Calculated properties

r2SCAN on HSE06 geometries predicts that V_Si-O_C in 4H-SiC (space group P6_3mc, no. 186) (4H polytype, charge +1, spin 3/2, on the hexagonal site of C and the quasi-cubic site of Si, about Cs symmetry, nucleus: Si with 4 C at 1.84 to 1.89 Å, 1.84 Å from the atom with the most spin, mean of 3 alike) (remark: a state with opposed spins is lower; not HSE06's ground state) has a Voronoi spin population of the atom of 0.005 electrons.

PBEsol on HSE06 geometries predicts that C_Si in alpha-quartz SiO2 (space group P3_221, no. 154) (charge -1, spin 1/2, about C1 symmetry, nucleus: Si with 4 O at 1.61 to 1.63 Å, 2.65 Å from the atom with the most spin) (remark: this charge is never the stable one) has a Voronoi spin population of the atom of 0.006 electrons.

DD-PBE0 on HSE06 geometries predicts that V_Si in zinc-blende SiGe (an ordered alloy, charge -3, spin 1/2, about C2v symmetry, nucleus: Ge with 4 Si at 2.40 to 2.41 Å, 4.16 Å from the atom with the most spin, mean of 4 alike) has a Voronoi spin population of the atom of 0.017 electrons.

PBEsol on HSE06 geometries gives Cu_i in corundum (Al2O3) (charge +3, spin 1, about S6 symmetry, nucleus: Cu with 6 O at 1.92 Å, part of the defect and with the most spin) a Voronoi spin population of the atom of 0.868 electrons.

hybrid DFT (HSE06) gives Pt on Si's site in diamond cubic Si (space group Fd-3m) (charge -1, spin 1/2, about C1 symmetry, nucleus: Si with 4 Si at 2.35 to 2.38 Å, 3.76 Å from the atom with the most spin) (remark: not the lowest state that a search found; the ground state is unsure) a Voronoi spin population of the atom of 0.026 electrons, a local s-channel spin population (PAW-sphere projection) of 0.003 electrons, a PAW-sphere p spin population of the atom of 0.009 electrons and a Nd↑ − Nd↓ in the atom's PAW sphere of 0.001 electrons.

PBEsol on HSE06 geometries gives V_N-Si_N in β-Si3N4 (space group P6_3/m, no. 176) (charge +1, spin 1/2, on the N site with 3 Si at a mean 1.73 Å and the N site with 3 Si at a mean 1.74 Å, about C1 symmetry, nucleus: Si with 3 N at 1.73 Å, with the most spin) a Voronoi spin population of the atom of 0.262 electrons.

r2SCAN on HSE06 geometries gives F on O's site in monoclinic HfO2 (space group P21/c) (charge 0, spin 1/2, on the O site with 3 Hf at a mean 2.08 Å, about C1 symmetry, nucleus: Hf with 7 O at 2.04 to 2.25 Å, 3.53 Å from the atom with the most spin) a Voronoi spin population of the atom of 0.013 electrons.

r2SCAN on HSE06 geometries gives N_O in cubic Y2O3 (charge +3, spin 1, about C1 symmetry, nucleus: Y with 5 O at 2.12 to 2.28 Å and 1 N at 2.68 Å, 2.68 Å from the atom with the most spin) (remark: this charge is never the stable one) a Voronoi spin population of the atom of 0.009 electrons.

DD-PBE0 on HSE06 geometries gives Ge_N in AlN (charge 0, spin 1/2, about C1 symmetry, nucleus: Al with 4 N at 1.87 to 1.90 Å, 4.83 Å from the atom with the most spin) a Voronoi spin population of the atom of 0.006 electrons.

DD-PBE0 on HSE06 geometries gives Cu_Hf in ZrHfO4 (space group Pc, no. 7) (polar orthorhombic phase, Hf and Zr in alternate (001) planes, charge -1, spin 1, about C1 symmetry, nucleus: Hf with 7 O at 2.03 to 2.32 Å, 3.71 Å from the atom with the most spin) a Voronoi spin population of the atom of 0.001 electrons.

r2SCAN on HSE06 geometries predicts that Sn on In's site next to a vacancy of In in InGaZnO4 (space group P2/m) (Ga and Zn ordered in rows, charge -1, spin 1/2, on the In site with 6 O at a mean 2.19 Å and the In site with 6 O at a mean 2.19 Å, about C1 symmetry, nucleus: Sn with 6 O at 1.98 to 2.19 Å, part of the defect, 5.31 Å from the atom with the most spin) has a Voronoi spin population of the atom of 0.000 electrons.

DD-PBE0 on HSE06 geometries predicts that a vacancy of O in rutile SnO2 (space group P42/mnm) (charge +1, spin 1/2, about C2v symmetry, nucleus: Sn with 6 O at 2.05 to 2.09 Å, 3.7 Å from the atom with the most spin, mean of 4 alike) has a Voronoi spin population of the atom of 0.004 electrons.

DD-PBE0 on HSE06 geometries predicts that H_i-O_N in Si2N2O (space group Cmc2_1, no. 36) (charge -1, spin 1/2, about C1 symmetry, nucleus: Si with 1 H at 1.47 Å, 1 O at 1.66 Å, 2 N at 1.80 to 1.81 Å and 1 Si at 2.48 Å, 2.48 Å from the atom with the most spin) (remark: this charge is never the stable one) has a Voronoi spin population of the atom of 0.163 electrons.